Computed values

Task: estimate the r2SCAN result for orthorhombic K2PuF6 [Immm].
Answer: volume 17 Å³ per atom

Q: What does r2SCAN give for orthorhombic Ba2IrPdAl4 [Amm2]?
A: The bulk modulus is 58 GPa.